Experiment gives MgO (rock-salt, Fm-3m) a band gap of 7.8 eV (approximate). According to HSE06, magnesium oxide in P3m1 has a calculated lowest direct band-gap energy E_dir of 5.221 eV. At the GW (G0W0@HSE06) level, Sc3AlN4 in Pm-3m (at 15 GPa) shows a calculated lowest direct band-gap energy E_dir of 1.627 eV. According to GW (G0W0@HSE06), KBa2SbO5 in Immm has a calculated lowest direct band-gap energy E_dir of 4.906 eV. At the LDA level, zirconium disulfide in P6_3mc shows a calculated lowest direct band-gap energy E_dir of 1.534 eV.